Computed values

According to r2SCAN+rVV10, a 4-atom Mg cluster on the bare AlN(101̄0) surface (most stable structure that is 3D or stands on the surface) has a shortest Mg-Mg distance within the cluster of 2.84 Å, a shortest distance to a surface N atom of 2.06 Å, a net Hirshfeld spin moment on the cluster of 0.0 μB and an adhesion energy against the free cluster frozen in this shape (positive if bound) of 4.76 eV. At the r2SCAN meta-GGA level, a Ga atom (bonded to 5 O; 3.72 Å from the defect) at interstitial H (charge -1; as H on metal; nearest metals Ga at 1.7 Å, Ga at 1.9 Å, Ga at 2.7 Å, Ga at 3.3 Å and Ga at 3.4 Å) in a-GaZnO (Ga:Zn = 5:1) (remark: such values missed their lab check; a learned potential made the glass; usually not the lowest form at this charge) shows a quadrupole coupling C_Q of ⁷¹Ga of -10.4 MHz and a field-gradient asymmetry η of 0.79. At the level of a mean-field microkinetic model on optB88-vdW//rev-vdW-DF2 (worse than guessing on published processes), the thermal ALD cycle TiF₄ → purge → N₂H₄ → purge for TiN on the N/Ti-terminated (100) surface of TiN (doses: 10 Pa for 2 s then 100 Pa for 10 s, with 5 s purges) (remark: this model missed its lab check; the model lacks some of a nitride's states, so a lack of growth may be false; no growth of TiN; that may be false, as this functional puts deposition too far uphill) shows a net N growth per cycle (400 °C) of 0.00 atoms/nm² and a net Ti growth per cycle (400 °C) of 0.00 atoms/nm². According to r2SCAN ΔSCF on HSE06 geometries, a Zn atom (bonded to 4 O at 1.94 to 2.22 Å and 1 Cl at 2.43 Å; bonded to the added Cl; 0.2 Å into the amorphous InGaZnO4 from the interface) at an O vacancy with added Cl (charge +1; 2.5 Å into the amorphous InGaZnO4 from the interface) in a stack of SiO₂ on InGaZnO₄ (both amorphous) (remark: atoms' shifts narrowly missed their lab check; one small model of the interface; includes a wider rearrangement of the stack) has a core-level Zn 2p binding-energy shift (relative to the same atom without the defect) of 0.69 eV. According to ωB97X-D3(BJ), the gas-phase proton-transfer ligand exchange between MoO₂I₂ and HN(CH₃)₂ forming MoO₂(N(CH₃)₂)I + HI has a Mo-N distance (new bond in the first product) of 1.89 Å, a Mo-N Mayer bond order (new bond in the first product) of 1.06, a Hirshfeld charge on the Mo in the first product of 0.81 e, a H-I distance (new bond in the second product) of 1.61 Å and a H-I Mayer bond order (new bond in the second product) of 0.99. At the DD-PBE0 on HSE06 geometries level, the Al-Mg pair (Al_In–Mg_In) in bixbyite In₂O₃ (charge 0, spin 1/2, on the In site with 6 O at a mean 2.18 Å and the In site with 6 O at a mean 2.19 Å, about C1 symmetry, nucleus: In with 6 O at 2.13 to 2.35 Å, 2.35 Å from the atom with the most spin) (remark: a lower, rearranged state exists) shows a quadrupole coupling eQVzz/h of ¹¹⁵In of 196 MHz and a net spin on the atom (in its Voronoi cell) of -0.005 electrons. At the r2SCAN ΔSCF on r2SCAN+rVV10 geometries level, a surface O atom (bonded to H, and to O of the adsorbate; accepting an H bond from O, donating an H bond to O; 0.5 Å above the adsorbate-free surface's top heavy atom) beside reacted atomic O (turned into HO2 (with OH from the slab, on Si)) on α-quartz SiO₂(101̄0) (vicinal silanol density 7.6 nm⁻²) (areal coverage of 0.76 per square nanometer) (remark: its lab check passed, but had no case like this; other products may be lower; less sure, as electrons probably drifted into a level that the hole pulls down) shows a core-level O 1s binding energy (from the vacuum level of the adsorbate-free surface, calibrated to one measured line) of 539.79 eV, a core-level O 1s binding-energy shift (relative to the substrate's own line) of 1.68 eV and a final-state (screening) part of the O 1s shift (relative to the substrate's own line) of 0.09 eV. According to binary-encounter-Bethe (BEB) theory on G0W0 levels//ωB97X-D3(BJ), gaseous AlH(iPr) (name: hydrido(isopropyl)aluminium) (remark: not checked against measurements) has an electron-impact ionization rate coefficient (Maxwellian electrons, kT = 2 eV) of 7.5e-16 m³/s, an electron-impact ionization rate coefficient (Maxwellian electrons, kT = 3 eV) of 4.5e-15 m³/s, an electron-impact ionization rate coefficient (Maxwellian electrons, kT = 5 eV) of 2.4e-14 m³/s and an electron-impact ionization rate coefficient (Maxwellian electrons, kT = 10 eV) of 1.1e-13 m³/s.